Simulation summary

r2SCAN+rVV10 gives NbPTe3Se (P4/nmm, no. 129) a volume of 25.4 Å³/atom.